{"compound": "monoclinic Ge₂TeS₆", "space_group": "C2/m, monoclinic", "method": "DFT-LDA", "calculated band gap [eV]": 0.0}
{"compound": "rhombohedral WTi₂VC₄", "space_group": "R3m, rhombohedral", "method": "GGA-PBEsol", "V/N [Å3/atom]": 10}
{"compound": "HfTiAl4", "space_group": "F-43m", "system": "neutral Ti-on-Hf antisite, 48-atom cell, from the pure elements", "method": "r2SCAN+SOC", "formation enthalpy [eV]": 0.4}
{"compound": "(001)-oriented cubic Hf₄AuS₈ surface", "space_group": "F4̄3m, cubic", "system": "t_film = 10.4 Å", "method": "HSE06 hybrid DFT", "density of states within about 0.2 eV of the Fermi energy [states/eV per atom]": 0.165}
{"compound": "tetragonal Pr₂BiO₂", "space_group": "I4/mmm, tetragonal", "method": "SevenNet-0 (machine-learned potential)", "V/N [Å3/atom]": 23}
{"compound": "monoclinic Mg₈SiGe₃O₁₆", "space_group": "Pm, monoclinic", "method": "GGA-PBEsol", "harmonic average of the effective mass of holes over crystal directions [m0]": 2.152, "enthalpy of mixing ΔH_mix from the Pnma end members Mg₂SiO₄ and Mg₂GeO₄ [meV atom⁻¹]": 2.261}
{"compound": "Y3NiGa3Si2", "space_group": "P31m", "system": "neutral Si vacancy, 27-atom cell, from the pure elements", "method": "r2SCAN+rVV10", "formation enthalpy [eV]": 1.3}
{"compound": "BaPt", "space_group": "P63/mmc", "system": "(11-20) surface, 5.0 Å film", "method": "HSE06 hybrid DFT", "calculated band gap [eV]": 0.0}
{"compound": "(110)-oriented monoclinic SrCuTaS₄ surface", "space_group": "P2₁/m, monoclinic", "system": "t_film = 9.2 Å", "method": "MGGAC", "electron affinity χ [eV]": 4.7}
{"compound": "monoclinic HfZr₃Ir₄Ni₄", "space_group": "Cm, monoclinic", "method": "r2SCAN+rVV10", "calculated band gap [eV]": 0.0}
{"compound": "monoclinic In₆Ga₂As₇Sb", "space_group": "Cm, monoclinic", "system": "point defect Sb_In⁰ (site 3 of 6), 48-atom supercell", "method": "r2SCAN meta-GGA", "remark": "doubtful", "net μ_spin per cell [μ_B]": 0.444, "highest spin moment of any atom [μ_B]": 0.062}
{"compound": "MnFe₃PtPd", "system": "slab cut parallel to the (110) plane, ≈8-Å-thick layer, indices in the ordered crystal's lattice basis", "method": "HSE12", "calculated band gap [eV]": 0.0}
{"compound": "HfMoNi6", "space_group": "P-6m2", "system": "Mn substituting for Ni (site 1 of 2), 1 in 18", "method": "GGA-PBEsol", "energy of substitution [eV]": 0.5}
{"compound": "LaAuInGa₂", "system": "slab cut parallel to the (100) plane, thickness ≈ 9 Å, indexed as {100} in the underlying tetragonal cell, Al substituted for the outermost Ga", "method": "GGA-PBEsol", "electron work function [eV]": 4.1}
{"compound": "(010)-oriented monoclinic Cu₂ZnSiO₄ surface", "space_group": "C2/m, monoclinic", "system": "t_film = 7.0 Å", "method": "HSE06 hybrid DFT", "electron affinity χ [eV]": 3.2}
{"compound": "monoclinic VSnS₄", "space_group": "P2/c, monoclinic", "system": "two-dimensional crystal, N = 2 layers", "method": "rVV10", "highest spin moment of any atom [μ_B]": 0.889}